Calculated properties

When (cyclopentadienyl)trimethoxohafnium adsorbed on a full inhibitor layer of acetic acid (bound by AcOH + OH* → C2H3O2* + H2O; 6.7 per nm²) on amorphous HfO2 surface with an OH density of 6.7 nm⁻² (1.19 nm² cell) is calculated with r²SCAN+rVV10 (remark: one patch of a glass that a learned potential made), the d_min(Hf_molecule–O_inhibitor) is 2.26 Å, the elevation of the precursor's Hf above the highest non-hydrogen atom of the undisturbed layer is 1.1 Å and the Bader charge of the adsorbate is -0.04 e.